First-principles data

## Zn diffusion along the coincidence interface of Cu(111) with Ti(0001), matched at 4:3 surface cells, rotated by 30°, Ti strained by -0.6% and -0.6%
DFT-r2SCAN results
remark: this method missed its lab check; an idealized interface
energy of the substitutional Zn above the most stable state of Zn there: 0.00 eV
energy of the pair of substitutional Zn and a vacancy on Cu sites above the most stable state of Zn there: 0.65 eV
energy of the Zn interstitial or interstitialcy above the most stable state of Zn there: 1.20 eV

## sapphire (Al$_2$O$_3$), Ta incorporated on the Al sublattice, charge -1, spin 3/2, about C3 symmetry, nucleus: O with 3 Al at 1.81 to 1.99 Å and 1 Ta at 2.16 Å, 2.16 Å from the atom with the most spin, mean of 3 alike
r²SCAN on HSE06 geometries results
remark: in a test radical the isotropic part was over 25% off the all-electron value
isotropic ¹⁷O hyperfine coupling a: -4.86 MHz
axial ¹⁷O hyperfine coupling b (A∥ = a + 2b): 1.36 MHz

## Si-C bond cleavage in aqueous solution at the corner SiH-CH$_2$ site of the otherwise H-capped Si$_4$(CH$_2$)$_6$ cage (model cluster for SiC) by OH⁻, 3 further explicit waters, etchant at 1 mol/L, direct path with no adduct
r²SCAN-D4/SMD//B3LYP-D4 results
remark: this method missed its lab check
Gibbs energy barrier at 25 °C (largest rise from the reactants or any minimum reached first): 134.4 kJ/mol
log10 of the Eyring rate per bond in s⁻¹ (25 °C, 1 mol/L of etchant): -10.8

## (101) face of α-cristobalite (SiO$_2$) bearing 4.9 single silanols (≡Si–OH) per square nanometre, reaction O-BCl2* + H2 → O-BHCl* + HCl (co-reactant's ligand exchange; following O-H* + BCl3 → O-BCl2* + HCl; the grafted B is bonded to one O of the surface), 1.63 nm² cell
RPBE//r²SCAN+rVV10 results
remark: not checked against measurements
adsorption energy before reaction (negative if bound): 0.05 eV
reaction energy (from the separated reactants to the separated products): 0.45 eV
reaction energy (from the separated reactants to the adsorbed products, before desorption): 0.32 eV
desorption energy of the gaseous product: 0.13 eV

## monoclinic HfO$_2$($\bar{1}$11) with a hydroxylated surface of 2.3 μ1-OH and 2.3 bridging OH per nm², in which 3.1 OH per nm² were replaced by F, recoil ejection of HfF2 from the surface, kick along the outward normal to the group HfF2 as a whole with ligands that it shared with its neighbours, which has 5 Hf-O and 1 F-Hf bonds to the surface and whose Hf lies 1.85 Å below the highest atom, 1.31 nm² cell at 0 K, one trajectory after a recoil of 17.37 eV, the departing fragment being the kicked atoms with any ligands that hung on them, less any that have broken away
r²SCAN molecular dynamics results
remark: may be off, as the trajectory didn't conserve energy well
kinetic energy of the departing fragment along the normal (at 13.3 fs): 15.61 eV
kinetic energy of the departing fragment along the normal (at 28.3 fs): 12.50 eV
kinetic energy of the departing fragment along the normal (at 43.3 fs): 9.92 eV
kinetic energy of the departing fragment along the normal (at 61.3 fs): 7.00 eV
kinetic energy of the departing fragment along the normal (at 85.3 fs): 3.39 eV
kinetic energy of the departing fragment along the normal (at 116.8 fs): 2.17 eV

## C (Fd$\bar{3}$m), substitutional Mg atom next to a substitutional S atom, in its lowest form at each charge
DFT-HSE06 results
relaxation volume (charge +1, Fermi level at the valence band top): 15.2 Å³
relaxation volume (charge +1, Fermi level at the conduction band bottom): 16.1 Å³
slope of the formation energy with tensile biaxial strain in the (001) plane (charge +1, Fermi level at the valence band top): -787 meV/%
slope of the formation energy with tensile strain under uniaxial stress along [110] (charge +1, Fermi level at the valence band top, minimum over orientations): -531 meV/%
slope of the formation energy with tensile strain under uniaxial stress along [110] (charge +1, Fermi level at the valence band top, maximum over orientations): -248 meV/%

## amorphous indium gallium oxide with an atomic In:Ga ratio of 1:1, Ga atom (neighbours O at 1.86, 1.90, 1.99 and 2.11 Å; nearest metal Ga at 2.92 Å; 1.92 Å from the defect) with the most spin in its sphere at an O vacancy with one H 3.1 Å away (charge 0; as H on metal; the missing O was bonded to 1 In and 2 Ga; the metals nearest to the vacant site are Ga at 1.9 Å, Ga at 2.2 Å, In at 2.2 Å, Ga at 2.6 Å and Ga at 3.5 Å)
LAK on r²SCAN geometries results
remark: not checked against measurements; a learned potential made the glass; it may ionize in a larger cell; the isotropic part lacks core polarization; this form is never the stable one in HSE06
isotropic ⁶⁹Ga hyperfine coupling: 1961 MHz
principal ⁶⁹Ga hyperfine value (smallest in size): 1899 MHz
principal ⁶⁹Ga hyperfine value (middle in size): 1903 MHz
principal ⁶⁹Ga hyperfine value (largest in size): 2080 MHz

## interstitial oxygen near the interface between HfSiO$_4$ and Si(001), 0.8 Å into the Si from interface 2, the lower (001) face of Si against HfSiO4, bonded to 2 Si at charge 0, bonded to 1 Hf + 1 Si at charge -2
DFT-r2SCAN results
remark: one site in one model; one charge is only metastable; its depth differs with its charge; the same calculation in HSE06 missed its lab check
transition level above valence band of Si (0/-1): 2.05 eV

## β-Ga$_2$O$_3$ (C2/m), Be incorporated on the Ga sublattice next to an O monovacancy, charge +1, at a 4-fold site of Ga and a 3-fold site of O, Cs symmetry, atom: the defect's Be, with 3 O as neighbours
DFT-r2SCAN results
on-site force constant (stiffest axis, with all other atoms held): 22.2 eV/Å²
on-site force constant (middle axis, with all other atoms held): 20.7 eV/Å²
on-site force constant (softest axis, with all other atoms held): 7.59 eV/Å²

## amorphous Ta2O5 with 4.7 OH per nm², surface Ta atom (bonded to 5 O, and to O of the adsorbate; 1.9 Å below the adsorbate-free surface's top heavy atom) beside intact adsorbed EtOH, coverage 0.79 per nm²
PBEsol ΔSCF on r²SCAN+rVV10 geometries results
remark: its lab check passed, but had no case like this; one small patch, and a learned potential made the glass; the surface is metastable, as it has a lower form; its calibration, in a metal, may not carry over; less sure for a transition metal in a compound
core-level Ta 4f7/2 binding energy (from the vacuum level of the adsorbate-free surface, calibrated to one measured line): 30.81 eV

## a-In–Ga–Zn–O with cation ratio In:Ga:Zn = 1:3:6, O atom (bonded to 1 Ga and 3 Zn; 3.67 Å from the defect) at an O vacancy (charge +2; the missing O was bonded to 1 In and 3 Zn; nearest metals Zn at 2.2 Å, Zn at 2.2 Å, Zn at 2.3 Å, In at 2.4 Å and Zn at 3.0 Å)
DFT-r2SCAN results
remark: not checked against measurements; a learned potential made the glass; includes a lasting rearrangement of the glass; without the cell's charged background, about 0.2 eV higher per unit of positive charge; with the core hole its sign may differ
initial-state O 1s binding-energy shift (relative to its element's mean in the defect-free film): 0.51 eV
initial-state O 1s binding-energy shift (relative to the same atom without the defect): 0.04 eV

## cubic O$_3$Y$_2$, Ge incorporated on the Y sublattice next to an interstitial H atom, charge -1, spin 1/2, on the Y site with 6 O at a mean 2.28 Å, about C1 symmetry, nucleus: O with 3 Y at 2.17 to 2.24 Å, 3.18 Å from the atom with the most spin
PBEsol on HSE06 geometries results
remark: this charge is never the stable one
isotropic ¹⁷O hyperfine coupling a: -8.48 MHz
axial ¹⁷O hyperfine coupling b (A∥ = a + 2b): -2.80 MHz
quadrupole coupling eQVzz/h of ¹⁷O: 0.79 MHz
net spin on the atom (in its Voronoi cell): 0.022 electrons